First-principles data

Task: estimate the r2SCAN+rVV10 result for the reaction [C2H3O2]* + AlMe2(OiPr) → Me* + [C2H3O2]AlMe(OiPr)* (AlMe2(OiPr) = isopropoxodimethylaluminium) at a full inhibitor layer of acetic acid (bound by AcOH → C2H3O2* + ½ H2; 6.7 per nm²), less one molecule per cell, on bare (111) face of copper (in-plane cell area 1.48 nm²).
Answer: Bader charge of the reacting Cu atom at the transition state 0.13 e, Bader charge of the reacting O atom at the transition state -1.30 e, Bader charge of the reacting Al atom at the transition state 2.50 e and Bader charge of the reacting C atom at the transition state -0.62 e